Calculated properties

Task: estimate the rev-vdW-DF2 result for a 2D form of Bi2Te2Se [R-3m] (1 layer).
Answer: CBM depth below vacuum 4.66 eV

Q: What does DFT-PBE give for MoSiO4 [Cmmm]?
A: The minimum optical phonon frequency ω_min at the Γ point (imaginary modes negative) is 138.0 cm^-1.

Q: What does DFT (LDA) give for Mg2AsI (11-20) [R3m] (6.6 Å film) (remark: doubtful: it includes the strain energy of another functional's geometry)?
A: The specific surface energy is 0.41 J m-2.

Q: What does rigid-ion Morse (force field) give for BaCa3Zr4O12 [P-42m] (remark: doubtful: the cell and its end members may not have kept one structure)?
A: The mixing enthalpy with respect to I4/mcm BaZrO3 and I4/mcm CaZrO3 is 18.94 meV/atom.

Q: What does DFT-PBE give for Se substituting for Cl in Na2HCl [C2/m] (under +0.5% of biaxial strain in the (10-10) plane ({211} on the underlying cubic axes), 1 in 9)?
A: The net spin magnetic moment per cell is 0.999 μ_B and the largest local spin magnetic moment μ_spin is 0.472 μ_B.

Q: What does r2SCAN+rVV10 give for Y4CaCdSe8 [F-43m] (remark: doubtful: it includes the strain energy of another functional's geometry)?
A: The mixing enthalpy with respect to Fd-3m Y2CaSe4 and Fd-3m Y2CdSe4 is 2.916 meV/atom.

Q: What does HSE06@PBE give for a 2D form of AlSe [C2/m] (2 layers)?
A: The ionization potential (IP) is 5.39 eV.

Q: What does DFT-PBE give for the point defect In_{Sb}^0 in InSb [P3m1] (36-atom cell, Sb-rich)?
A: The E_f is 1.47 eV.

Task: estimate the DFT (LDA) result for Ca2AgSi (010) [Amm2] (5.9 Å film) (remark: doubtful: it includes the strain energy of another functional's geometry).
Answer: specific surface energy 0.83 J m-2

Q: What does DFT (LDA) give for a (001) thin film of WNbSi4 (about 12 Å thick)?
A: The D(E) averaged from about 0.2 eV below to about 0.2 eV above E_F is 0.439 states/eV per atom.

Q: What does DFT-r2SCAN give for MgCdSSe (11-20) [P3m1] (12.5 Å film)?
A: The CBM depth below vacuum is 3.85 eV.

Task: estimate the DFT-r2SCAN result for NaYS2 (11-20) [R-3m] (7.9 Å film).
Answer: mean distance to the closest neighbouring atom 2.662 Å, separation of the film's two opposite outermost atomic planes 6.051 Å and closest atom–atom distance 2.592 Å